{"formula": "bare Mo(110)", "case": "MoOF4 adsorbed on a full inhibitor layer of acetic acid (bound by AcOH → C2H3O* + O* + ½ H2; 3.9 per nm²), 1.54 nm² cell", "xc": "rev-vdW-DF2//r2SCAN+rVV10", "remark": "not checked against measurements", "E_ads of the molecule (negative = bound) [eV]": -1.36}
{"formula": "bare TiN(100)", "case": "MoCl5 adsorbed on a full inhibitor layer of 1,3-diisopropylimidazol-2-ylidene (bound by IiPr → C9H15N2* + ½ H2; 1.7 per nm²), less one molecule per cell,, 1.78 nm² cell", "xc": "transition-state theory on optB88-vdW//r2SCAN+rVV10", "remark": "not checked against measurements; its electronic state is in doubt; with estimated vibrations", "Arrhenius activation energy E_a,des for desorption of the intact molecule, T = 400 °C [eV]": 6.01, "log10 of the rate coefficient for molecular desorption in s⁻¹ at 250 °C": -38.6, "log10 of the rate coefficient for molecular desorption in s⁻¹ at 400 °C": -25.7, "log10 of the rate coefficient for molecular desorption in s⁻¹ at 550 °C": -17.5}
{"formula": "(110) face of tungsten with a half monolayer of atomic oxygen adsorbed in threefold hollow positions (2×1 periodicity)", "case": "reaction HfCl4 → HfCl3* + Cl* at a full inhibitor layer of butanethiol (bound by BuSH → C4H9S* + ½ H2; 5.3 per nm²), lateral cell area 1.70 nm², under 10 Pa of gas", "xc": "transition-state theory on rev-vdW-DF2//r2SCAN+rVV10", "remark": "not checked against measurements; from a constrained structure, not a true saddle; the final products' energy is unknown; with estimated vibrations", "log10 of the net turnover frequency in s⁻¹ at 150 °C, neglecting competing reactions": -55.6, "log10 of the net turnover frequency in s⁻¹ at 250 °C, neglecting competing reactions": -45.0, "log10 of the net turnover frequency in s⁻¹ at 350 °C, neglecting competing reactions": -37.8}
{"formula": "a-HfO2 with a surface OH coverage of 6.7 per nm²", "case": "reaction O-[C3H9Si]* + Hf(OtBu)4 → O-Hf(OtBu)3* + [C3H9Si]OtBu (Hf(OtBu)4 = tetrakis(tert-butoxo)hafnium) at a full inhibitor layer of (dimethylamino)trimethylsilane (bound by SiMe3(NMe2) + H* → SiC3H9* + C2H7N; 2.5 per nm²), lateral cell area 1.19 nm², under 10 Pa of gas", "xc": "transition-state theory on ωB97M-V//r2SCAN+rVV10", "remark": "not checked against measurements; crowded by its periodic images; one patch of a glass that a learned potential made; with estimated vibrations", "log10 of the net turnover frequency in s⁻¹ at 150 °C, neglecting competing reactions": -15.4, "log10 of the net turnover frequency in s⁻¹ at 250 °C, neglecting competing reactions": -13.7, "log10 of the net turnover frequency in s⁻¹ at 350 °C, neglecting competing reactions": -12.6}
{"formula": "clean iridium (111) surface", "case": "reaction Ru(EtCp)2 → Ru(EtCp)* + EtCp* (Ru(EtCp)2 = bis(ethylcyclopentadienyl)ruthenium), lateral cell area 1.02 nm², under 10 Pa of gas", "xc": "transition-state theory on optB88-vdW//r2SCAN+rVV10", "remark": "r2SCAN+rVV10 missed its lab check on sticking probabilities; a higher saddle may lie on the way; crowded by its periodic images; the adsorbed molecule has a nearly broken bond", "log10 of the net turnover frequency in s⁻¹ at 150 °C, neglecting competing reactions": 4.2, "log10 of the net turnover frequency in s⁻¹ at 250 °C, neglecting competing reactions": 4.0, "log10 of the net turnover frequency in s⁻¹ at 350 °C, neglecting competing reactions": 3.8, "log10 of the net turnover frequency in s⁻¹ at 450 °C, neglecting competing reactions": 3.5}
{"formula": "(0001)-oriented β-Si3N4 surface functionalized with chlorine at 6.0 atoms/nm² and NH at 6.0 groups/nm²", "case": "reaction MoF6 → MoF5(Cl)* + F* (in which the surface's Si-Cl bond parts, with what it took from the surface in brackets), lateral cell area: 1.50 nm²", "xc": "HSE06-D3(BJ)//r2SCAN+rVV10 with a ωB97M-V cluster correction", "remark": "r2SCAN+rVV10 missed its lab check on barriers", "transition-state energy relative to the separated reactants [eV]": 1.54}
{"formula": "dried a-SiO2 with strained, exposed Si sites and 1.4 free OH/nm²", "case": "reaction Ru(EtCp)2 → RuC14H17* + H* (Ru(EtCp)2 = bis(ethylcyclopentadienyl)ruthenium) at a full inhibitor layer of (dimethylamino)trimethylsilane (bound by SiMe3(NMe2) → SiC3H9* + C2H6N*; 0.7 per nm²), lateral cell area 1.45 nm², under 10 Pa of gas", "xc": "transition-state theory on HSE06-D3(BJ)//r2SCAN+rVV10", "remark": "not checked against measurements; an unconfirmed saddle; one patch of a glass that a learned potential made; the slab has a lower form; with estimated vibrations", "Arrhenius activation energy of the reaction from the adsorbed state at 250 °C [eV]": 2.03, "log10 of the surface reaction rate constant relative to the adsorbed state, k in s⁻¹, T = 250 °C": -8.5, "log10(k_rev/s⁻¹) at 250 °C": 1.1, "log₁₀ of the forward reaction rate per surface site (s⁻¹) at 250 °C, back reaction ignored": -12.5}
{"formula": "OH- and H-passivated Si(100)-(2×1) with one of each on every dimer and the OH groups lined up on a single side of the row", "case": "reaction O-H* + Hf(MeCp)2Me(OMe) → O-Hf(MeCp)2Me* + MeOH (Hf(MeCp)2Me(OMe) = methoxo(methyl)bis(methylcyclopentadienyl)hafnium), lateral cell area: 1.18 nm²", "xc": "ωB97M-V//r2SCAN+rVV10", "remark": "r2SCAN+rVV10 missed its lab check on barriers", "activation barrier relative to the adsorbed state [eV]": 0.50, "transition-state energy relative to the separated reactants [eV]": -0.63}
{"formula": "clean copper (111) surface", "case": "reaction Ru(acac)2(CO)2 → C12H13O6Ru* + H* (by C-H scission; Ru(acac)2(CO)2 = bis(acetylacetonato)dicarbonylruthenium), lateral cell area 1.48 nm², under 10 Pa of gas", "xc": "transition-state theory on r2SCAN+rVV10", "remark": "this method missed its lab check on sticking probabilities; the adsorbed molecule has a nearly broken bond; with estimated vibrations", "log10 A (s⁻¹), reaction from the adsorbed state, 250 °C": 12.6, "log10 of the surface reaction rate constant relative to the adsorbed state, k in s⁻¹, T = 250 °C": -2.7}
{"formula": "clean ruthenium (0001) surface", "case": "reaction Ru(tmm)(CO)3 → C7H5O3Ru* + H* (by C-H scission; Ru(tmm)(CO)3 = tricarbonyl(trimethylenemethane)ruthenium) at a full inhibitor layer of 1-octanethiol (bound by OctSH → C8H17S* + ½ H2; 5.7 per nm²), lateral cell area 1.57 nm², under 10 Pa of gas", "xc": "transition-state theory on rev-vdW-DF2//r2SCAN+rVV10", "remark": "not checked against measurements; from a constrained structure, not a true saddle; the inhibitors move aside, over an unknown barrier; with estimated vibrations", "log10 of the surface reaction rate constant relative to the adsorbed state, k in s⁻¹, T = 250 °C": -40.2}
{"formula": "bare cubic TaN(100), distorted", "case": "reaction hexyne → C6H9* + H* (by C-H scission, on the surface's metal atoms; hexyne = 3-hexyne), lateral cell area: 1.54 nm²", "xc": "r2SCAN+rVV10", "remark": "not checked against measurements; a structure isn't fully relaxed; the ideal slab's distortion is peculiar to this cell", "ΔE_rxn (separated reactants → adsorbed products) [eV]": -3.01}
{"formula": "hydroxylated hexagonal La2O3(0001), with 10.0 OH per nm²", "case": "reaction O-H* + HfCp(NMe2)3 → O-Hf(NMe2)3* + CpH (HfCp(NMe2)3 = (cyclopentadienyl)tris(dimethylamido)hafnium), 1.20 nm² cell", "xc": "optB88-vdW//r2SCAN+rVV10", "remark": "r2SCAN+rVV10 missed its lab check on barriers; a lower path may exist; includes a rearrangement of the surface; other bonds change too; the slab has a lower form; the surface has many forms, and lower ones may exist", "activation barrier relative to the adsorbed state [eV]": 0.66}
{"formula": "H-terminated Si0.5Ge0.5(100)-(2×1) (one H per dimer atom)", "case": "reaction Si-H* + GeCl4 → Si-GeCl3* + HCl, lateral cell area 1.22 nm², under 10 Pa of gas", "xc": "transition-state theory on rev-vdW-DF2//r2SCAN+rVV10", "remark": "this method missed its lab check on sticking probabilities; one random arrangement of the alloy; other bonds change too; with estimated vibrations", "log10 of the surface reaction rate constant relative to the adsorbed state, k in s⁻¹, T = 250 °C": -1.1}
{"formula": "amorphous MoO3, OH coverage 4.1 nm⁻² (native MoOx model)", "case": "MoO2Cl2 adsorbed on a full inhibitor layer of ethanol (bound by EtOH + OH* → C2H5O* + H2O; 3.4 per nm²), less one molecule per cell,, lateral cell area 1.46 nm², under 10 Pa of gas", "xc": "transition-state theory on rev-vdW-DF2//r2SCAN+rVV10", "remark": "not checked against measurements; one patch of a glass that a learned potential made; with estimated vibrations", "log10(θ) at adsorption-desorption equilibrium for the intact molecule, 400 °C, reactions ignored": -9.0}
{"formula": "wurtzite CoO(0001) with 5.7 bridging OH per nm² (a model of cobalt's native oxide)", "case": "HfCl4 adsorbed on a full inhibitor layer of (dimethylamino)trimethylsilane (bound by SiMe3(NMe2) + H* → SiC3H9* + C2H7N; 2.8 per nm²), less one molecule per cell,, 1.40 nm² cell, gas at 10 Pa", "xc": "transition-state theory on HSE06-D3(BJ)//r2SCAN+rVV10", "remark": "not checked against measurements; with estimated vibrations", "log10(θ) at adsorption-desorption equilibrium for the intact molecule, 250 °C, reactions ignored": 0.0}
{"formula": "Cu2O(100) slab with 5.6 bridge-bonded OH per nm² (native Cu oxide model)", "case": "reaction Ru(EtCp)2 → C14H17Ru* + H* (by C-H scission, and then H2O leaves to the gas; Ru(EtCp)2 = bis(ethylcyclopentadienyl)ruthenium) at a full inhibitor layer of 3-hexyne (bound by hexyne + H* → C6H11*; 2.8 per nm²), lateral cell area: 1.43 nm²", "xc": "HSE06-D3(BJ)//r2SCAN+rVV10", "remark": "not checked against measurements", "ΔE_rxn (separated reactants → adsorbed products) [eV]": 1.42, "reaction energy including product desorption, relative to the separated reactants [eV]": 1.16}
{"formula": "amorphous Al2O3 with a surface F density of 7.2 nm⁻²", "case": "reaction Hf(NEtMe)4 → Hf(NEtMe)3* + NEtMe* (Hf(NEtMe)4 = tetrakis(ethylmethylamido)hafnium), lateral cell area: 2.22 nm²", "xc": "r2SCAN+rVV10", "remark": "this method missed its lab check on barriers; includes a rearrangement of the surface; one patch of a glass that a learned potential made; the slab has a lower form", "activation barrier relative to the adsorbed state [eV]": 0.90}
{"formula": "clean cobalt (0001) surface", "case": "bis(cyclopentadienyl)cobalt adsorbed on a full inhibitor layer of acetic acid (bound by AcOH → C2H3O2* + ½ H2; 6.8 per nm²), less one molecule per cell,, lateral cell area 1.47 nm², under 10 Pa of gas", "xc": "transition-state theory on rev-vdW-DF2//r2SCAN+rVV10", "remark": "not checked against measurements; its electronic state is in doubt; the inhibitors move aside, over an unknown barrier; with estimated vibrations", "log10(θ) at adsorption-desorption equilibrium for the intact molecule, 250 °C, reactions ignored": -6.6}
{"formula": "4H-SiC(0001), with one OH on each top Si atom", "case": "methoxo(methyl)bis(methylcyclopentadienyl)hafnium adsorbed, 0.98 nm² cell", "xc": "r2SCAN+rVV10", "remark": "not checked against measurements; on the hexagonally stacked one of this polytype's two terraces", "E_ads of the molecule (negative = bound) [eV]": -0.82}
{"formula": "clean rhodium (111) surface", "case": "RuO4 adsorbed, lateral cell area: 0.99 nm²", "xc": "RPBE//r2SCAN+rVV10", "remark": "not checked against measurements; a bond of the adsorbed molecule is much longer than in the gas; its electronic state is in doubt; r2SCAN+rVV10's magnetism here may be an artefact", "E_ads of the molecule (negative = bound) [eV]": -0.99}
{"formula": "bare C54-phase TiSi2(001)", "case": "H2 adsorbed on a full inhibitor layer of 3-hexyne (bound by hexyne → C6H9* + H*; 2.6 per nm²), lateral cell area 1.57 nm², under 10 Pa of gas", "xc": "transition-state theory on optB88-vdW//r2SCAN+rVV10", "remark": "r2SCAN+rVV10 missed its lab check on layers' densities and losses; the slab has a lower form", "log10(θ) at adsorption-desorption equilibrium for the intact molecule, 250 °C, reactions ignored": -10.3}
{"formula": "hydroxylated monoclinic ZrO2(-111), with 4.5 bridging OH per nm², carrying the product of O-H* + Ru(PhEt)(Et-chd) → O-Ru(PhEt)(Et-chd·H)*", "case": "reaction Ru(PhEt)(Et-chd·H)* + H2 → Ru(Et-chd·H)(H2)* + PhEt (with further changes of bonds, with the co-reactant's H-H bond parted), lateral cell area 1.33 nm², under 10 Pa of gas", "xc": "transition-state theory on optB88-vdW//r2SCAN+rVV10", "remark": "not checked against measurements; a lower path may exist; an unconfirmed saddle; other bonds change too; the saddle may be that of another motion; with estimated vibrations", "log10 of the surface reaction rate constant relative to the adsorbed state, k in s⁻¹, T = 250 °C": -1.8}
{"formula": "a-Ta2O5 with a surface OH coverage of 4.7 per nm²", "case": "reaction Ru(PhEt)(Et-chd) → RuC8H12* + C8H10* (and then C8H10 leaves to the gas; Ru(PhEt)(Et-chd) = (1-ethyl-1,4-cyclohexadiene)(ethylbenzene)ruthenium), lateral cell area 1.27 nm², under 10 Pa of gas", "xc": "transition-state theory on HSE06-D3(BJ)//r2SCAN+rVV10", "remark": "r2SCAN+rVV10 missed its lab check on sticking probabilities; a lower path may exist; crowded by its periodic images; one patch of a glass that a learned potential made; the saddle may be that of another motion; the slab has a lower form", "Arrhenius activation energy of the reaction from the adsorbed state at 250 °C [eV]": 1.90, "log10 of the surface reaction rate constant relative to the adsorbed state, k in s⁻¹, T = 250 °C": -4.8, "log10(k_rev/s⁻¹) at 250 °C": 6.1, "base-10 logarithm of the reactive sticking coefficient, 250 °C": -8.1}
{"formula": "clean platinum (111) surface", "case": "reaction C4H10O3P* → C4H9O3P + H* at a full inhibitor layer of butylphosphonic acid (bound by BuPO3H2 → PC4H10O3* + ½ H2; 4.8 per nm²), lateral cell area: 1.67 nm²", "xc": "transition-state theory on rev-vdW-DF2//r2SCAN+rVV10", "remark": "r2SCAN+rVV10 missed its lab check on layers' densities and losses; the reference surface relaxed to a lower form", "Arrhenius activation energy for the forward reaction (250 °C) [eV]": 0.72, "log10[k₊ (s⁻¹)] for the forward reaction at 250 °C": 6.2, "log10(k_rev/s⁻¹) at 250 °C": 10.9}
{"formula": "amorphous WO3 with 4.1 OH per nm² (a model of tungsten's native oxide)", "case": "reaction [C4H9O3P]H* + HfCl4 → [C4H9O3P]HfCl3* + HCl at a full inhibitor layer of butylphosphonic acid (bound by BuPO3H2 + OH* → PC4H10O3* + H2O; 1.4 per nm²), 1.46 nm² cell", "xc": "rev-vdW-DF2//r2SCAN+rVV10", "remark": "not checked against measurements; one patch of a glass that a learned potential made", "reaction energy including product desorption, relative to the separated reactants [eV]": -0.64}